Computed values

monoclinic Ba₄As₂ClI in P2/m, Se incorporated on the Cl sublattice, 1 in every 4 substituted; AM05; total magnetic moment per cell: 0.999 Bohr magnetons; maximum local spin moment: 0.387 Bohr magnetons